We ran r²SCAN on C on O's site next to interstitial Cu in alpha-Al2O3 (space group R-3c) (in its lowest form at each charge) (remark: not checked against measurements) and found that its relaxation volume (charge 0) is 15.9 Å³. We ran r2SCAN on r2SCAN+rVV10 geometries on a C atom (bonded to 3 H and C; C-C 1.54 Å; one of 2 alike) of intact adsorbed AlEt3 on surface-fluorinated (-111)-oriented monoclinic HfO2 (fluorine areal density 18.3 nm⁻²) (coverage = 0.76/nm2) (remark: the surface is metastable, as it has a lower form; partly dissociated, with a bond stretched by over 18%; a bond of the surface opens) and found that its Bader charge of C (ground state) is 0.06 e, its Bader charge of C (with the core hole, counting its charge) is -1.08 e, its adsorbate's gain of Bader electrons with the core hole (which overstates the charge transfer) is 0.10 and its range of the initial-state C 1s shifts over the like atoms (highest less lowest) is 0.28 eV. We ran r2SCAN+rVV10 on the reaction CH3* → CH2* + H* (decomposition of an adsorbed fragment; the group's H moves to a surface C atom that is bonded to its site) at two bonded surface atoms (C-CH3 and bare C) on otherwise H-covered diamond(110) (1.07 nm² supercell) and found that its zero-point correction to the activation barrier is -0.16 eV and its zero-point correction to the reaction energy is -0.02 eV. When gaseous Mo(CO)4(PF3) (name: tetracarbonyl(trifluorophosphine)molybdenum) is calculated with binary-encounter-Bethe (BEB) theory on G0W0 levels//ωB97X-D3(BJ) (remark: not checked against measurements), the total electron-impact ionization cross section at 10 eV is 0.737 Å², the total electron-impact ionization cross section at 12 eV is 1.66 Å², the total electron-impact ionization cross section at 15 eV is 3.02 Å², the total electron-impact ionization cross section at 20 eV is 6.91 Å², the total electron-impact ionization cross section at 30 eV is 14.1 Å² and the total electron-impact ionization cross section at 50 eV is 20.8 Å².